Within r2SCAN+rVV10, the reaction SiH2Cl* → SiH2* + Cl* (decomposition of an adsorbed fragment; the group's Cl moves to a surface Si atom that is three or more bonds from its site, and its Si atom bonds to a surface Si atom that is two bonds from its site) at the two atoms of one dimer (Si-SiH2Cl and Si-Cl) on otherwise bare Si(001)-(2×1) strained +3.0% in plane (2.51 nm² cell) (remark: a bare dimer is flat rather than buckled in some state; on this stretched face a flat dimer may be lower; the path was followed in a higher electronic state) is found to have a length of the new Cl-Si bond in the product of 2.08 Å and a length of the new Si-Si bond in the product of 2.42 Å.